First-principles data

With transition-state theory on HSE06-D3(BJ)//r2SCAN+rVV10, we obtain for the reaction N-H* + Ti(NMe2)4 → N-Ti(NMe2)3* + HNMe2 (first ligand exchange) on (NH₂ + H)/GaN(101̄0) at a coverage of one NH₂ on each surface Ga and one H on each surface N (periodic cell with a 0.99 nm² cross section) (remark: r2SCAN+rVV10 missed its lab check on barriers) a log10 surface reaction rate constant (s⁻¹, from the adsorbed state, 100 °C) of 3.5, a log10 surface reaction rate constant (s⁻¹, from the adsorbed state, 200 °C) of 5.4, a log10 surface reaction rate constant (s⁻¹, from the adsorbed state, 300 °C) of 6.7 and a log10 surface reaction rate constant (s⁻¹, from the adsorbed state, 400 °C) of 7.7.